Simulation summary

GGA-PBEsol run on OH-functionalized Si(111) surface with one group bonded to each top-layer Si, band of the bend of OH bonded to Hf and Si (2 modes per cell) at the reacting site after the step O-H* + HfCl4 → O-HfCl3* + HCl, 1.2 nm² cell (remark: not checked against measurements; an idealized termination; the product may have lower forms; rough, from few k-points) finished: infrared intensity (per cell, summed over both in-plane directions) = 340 km/mol
r2SCAN + defect scattering theory run on Al6Re (space group Cmcm), complex formed by the Al vacancy and interstitial N, vacancy on the 8e Al site, in a hole beside the vacant site (remark: not checked against measurements; only the initial slope, as a whole at.% may add far less; another form may be the real one) finished: residual resistivity in the dilute limit (averaged over directions) = 95.4 μΩ cm per at.%, residual resistivity in the dilute limit (along a) = 145 μΩ cm per at.%, residual resistivity in the dilute limit (along b) = 75.1 μΩ cm per at.%, residual resistivity in the dilute limit (along c) = 66.4 μΩ cm per at.%
CCSD(T)//ωB97X-D3(BJ) run on vapor-phase ligand metathesis of SnCl2 with SiF4 giving SnClF and SiClF3 (remark: not checked against measurements; its basis overbinds saddles with such heavy atoms, so the barrier is probably too low) finished: transition-state enthalpy at 298 K (relative to the separated reactants, singlet path, step 1 of 2) = 63.1 kJ/mol
r2SCAN ΔSCF run on amorphous oxide of In and Zn in the atomic ratio 1:3, In atom (with a share of the trapped electrons; neighbours O at 2.12, 2.17, 2.19 and 2.29 Å; nearest metal In at 2.88 Å; 2.2 Å from the defect) at an O vacancy holding one H (charge -1; as H on metal; the missing O was bonded to 2 In and 1 Zn; nearest metals Zn at 1.9 Å, In at 2.1 Å, In at 2.2 Å, Zn at 2.6 Å and Zn at 2.9 Å) (remark: not checked against measurements; a learned potential made the glass; it may ionize in a larger cell; metals trap two of the electrons, and in HSE06 such forms are almost never as stable as charge +1; without the cell's charged background, about 0.2 eV higher per unit of positive charge) finished: core-level In 3d binding-energy shift (relative to its element's mean in the defect-free film) = -0.60 eV
HSE run on ZnSe (zinc selenide), selenium divacancy, in its lowest form at each charge (remark: not checked against measurements) finished: lowest principal value of the elastic dipole (positive if it expands the crystal) (charge +2, Fermi level at the valence band top) = -1.1 eV, middle principal value of the elastic dipole (positive if it expands the crystal) (charge +2, Fermi level at the valence band top) = 5.4 eV, highest principal value of the elastic dipole (positive if it expands the crystal) (charge +2, Fermi level at the valence band top) = 6.4 eV
r2SCAN on HSE06 geometries run on monoclinic ZrO2 (space group P21/c), Rh on Zr's site, charge 0, spin 1/2, about C1 symmetry, nucleus: O with 1 Rh at 1.97 Å and 2 Zr at 2.17 to 2.21 Å, 1.97 Å from the atom with the most spin finished: quadrupole coupling eQVzz/h of ¹⁷O = -5.64 MHz, net spin on the atom (in its Voronoi cell) = 0.122 electrons
HSE run on Fe on Ga's site with added H near the interface of Si3N4 on the polar faces of GaN, 3.2 Å into the GaN from interface 1, the Ga face, (0001), of GaN against Si3N4 (remark: one site in one model; its depth differs with its charge; not checked against measurements) finished: transition level above valence band of GaN (+1/0) = 1.18 eV
r2SCAN on HSE06 geometries run on 4H-silicon carbide, complex formed by Sc replacing Si and B replacing Si, 4H polytype, charge -1, spin 1/2, on the hexagonal site of Si and the quasi-cubic site of Si, about Cs symmetry, nucleus: Si with 4 C at 1.87 to 1.90 Å, 1.88 Å from the atom with the most spin, mean of 2 alike (remark: the isotropic part lacks core polarization) finished: isotropic ²⁹Si hyperfine coupling a = 28.3 MHz, axial ²⁹Si hyperfine coupling b (A∥ = a + 2b) = 0.41 MHz
r2SCAN+rVV10 run on H12Si108 model of a-Si:H with 10% H, reaction Si-H + NH3 → Si-NH2 + H2 of one molecule with one Si-H bond, at one 1.5 Å bond picked as typical, with the attacked Si bonded to H at 1.50, Si at 2.35, Si at 2.36 and Si at 2.36 Å, and the leaving H to 1 Si, with the molecule beside it, before it reacts (remark: a learned potential made the glass) finished: distance from the attacked Si to the leaving H = 1.57 Å, distance from the attacked Si to the molecule's N = 1.90 Å, distance from the molecule's N to the transferred H = 1.03 Å, distance from the leaving H to the transferred H = 2.22 Å
rev-vdW-DF2 run on amorphous InGaZnO4 with a surface OH density of 6.9 nm⁻², band of the Ga-O stretch of O bonded to Ga and Hf (mixed with the Hf-O stretch of O bonded to Ga and Hf; one mode per cell) at the reacting site after the step O-H* + HfCl4 → O-HfCl3* + HCl, 1.2 nm² cell (remark: not checked against measurements; one small patch, and a learned potential made the glass; the product may have lower forms) finished: infrared intensity (per cell, field normal to the surface) = 0.3 km/mol
HSE06 on r2SCAN geometries run on amorphous phase of In-Ga-Zn-O with 3:2:1 cation stoichiometry, Ga atom (bonded to 4 O; 3.25 Å from the defect) at an O vacancy holding one H (charge -1; as H on metal; the missing O was bonded to 1 In, 1 Ga and 1 Zn; nearest metals Zn at 1.9 Å, Ga at 1.9 Å, In at 2.2 Å, Ga at 3.2 Å and In at 3.7 Å) (remark: such values missed their lab check; a learned potential made the glass; metals trap two of the electrons, and in HSE06 such forms are almost never as stable as charge +1; the sign means little, as η is near 1) finished: quadrupole coupling C_Q of ⁷¹Ga = 20.2 MHz
r2SCAN+rVV10 run on initially bare In0.5Ga0.5As(110), after adsorbing 5.5 Cl per nm², 1.46 nm² cell (remark: a rebuilt layer, which a real surface needn't reach; the alloy is an ordered stand-in) finished: mean Bader charge (added Cl bonded to 1 Ga and 1 In) = -0.60 e, mean Cl-In bond length (added Cl bonded to 1 Ga and 1 In) = 2.588 Å, mean Cl-Ga bond length (added Cl bonded to 1 Ga and 1 In) = 2.332 Å